Within GLLB-SC, Na₂BeGeSe₃S (P1) (+1.5% biaxial strain in the (001) plane, other dimensions held) is found to have a theoretical lowest direct bandgap of 3.808 eV.

Hf₂Zr₂S₃Se₅ (P3m1) (+3% biaxial strain in the (0001) plane, other dimensions held) was studied in HSE06+D3(BJ), where its theoretical lowest direct bandgap equals 1.706 eV, its strain energy equals 20.07 meV/atom and its mean in-plane normal stress in the tension-positive convention equals 4.421 GPa.

Within PBEsol+D3(BJ), cadmium selenide (CdSe) (P4₂/mnm) is found to have a theoretical lowest direct bandgap of 0.727 eV. As measured, CdSe (hexagonal, P63mc) has a band gap of 1.75 eV (293 K).

Within mBEEF, La4S2TeSeH4 (C2/m) is found to have a theoretical lowest direct bandgap of 2.574 eV.